Crystal  System  Functional  Remark  ΔE_sub [eV]
wollastonite-type CaGeO3  copper replacing germanium (Cu_Ge) (site 2 of 3), sublattice concentration 1/6  BEEF-vdW  doubtful: it includes the strain energy of another functional's geometry  6.1